LiOsO4 (space group C2/m) | r2SCAN | E_form -1.32 eV/atom
barium strontium manganese oxide BaSr3MnO5 (space group Pmmn, No. 59) | r²SCAN+U | calculated bandgap 1.48 eV
thorium cobalt arsenide ThCo2As2 (space group P4/nmm, No. 129), nonmagnetic calculation | r2SCAN | E_form -0.72 eV/atom
lithium gallium hydride LiGaH4 (space group P3_121, No. 152) | r2SCAN | rigidity modulus 4.3 GPa | E 11 GPa
thallium gold chloride TlAuCl2 (space group C2/m, No. 12) | r²SCAN+rVV10 | E_form -0.73 eV/atom
rubidium sodium gallium arsenide Rb2NaGaAs2 (space group Pmma, No. 51) | rev-vdW-DF2 | average volume per atom 32.1 Å³/atom
manganese copper phosphide MnCuP (space group P-62m, No. 189) | PBE | E_form -0.19 eV/atom
Sn3Ir2Te3 (space group R-3) | r2SCAN | crystallographic density Dx 8.92 g/cm³ | ΔE vs. competing phases 38 meV/atom | cohesive energy per atom 4.27 eV/atom
scandium cadmium zinc nitride Sc6CdZnN2 (space group Fm-3m, No. 225) | r2SCAN | compression modulus 112 GPa
magnesium silicide Mg2Si (space group I4/mcm, No. 140) | PBE | crystallographic density Dx 2.16 g/cm³ | ΔE vs. competing phases 140 meV/atom | cohesive energy per atom 2.54 eV/atom | DOS(EF) 0.40 per eV per atom [observed: Mg2Si (Fm-3m): density = 2 g/cm³ (293 K, approximate value)]
NbOCl2 (space group C2, No. 5) | vdW-DF2 | magnetic moment per atom 0.00 μB per atom
SrGe2Cl4 (space group P-3m1, No. 164) | HSEsol | calculated bandgap 0.59 eV
Na3HTe (space group Pm-3m) | HSE06 | calculated Eg^dir 3.72 eV | crystallographic density Dx 3.11 g/cm³ | ΔE vs. competing phases -3 meV/atom
Ta3C2P (space group P6_3/mmc, No. 194) | r2SCAN | average volume per atom 12.6 Å³/atom
sodium vanadium oxide NaV2O4 (space group C2/m, No. 12) | r2SCAN | E_form -2.52 eV/atom
barium lutetium tantalum oxide Ba2LuTaO6 (space group I4/mmm, No. 139) | HSE06 | calculated bandgap 4.92 eV